Sc2CuGa3 (#156); HSE06; density of states within about 0.2 eV of the Fermi level 0.157 states/eV per atom
(100) MgAgZn2 surface (#119), d_slab = 6.1 Å; r2SCAN+D3(BJ); density of states within about 0.2 eV of the Fermi level 0.353 states/eV per atom
V2MoCr (P4/mmm), (110) surface, 6.3 Å film; r2SCAN+rVV10; density of states within about 0.2 eV of the Fermi level 1.182 states/eV per atom
RhNbSe2Te2 (Pm); MVS; density of states within about 0.2 eV of the Fermi level 0.115 states/eV per atom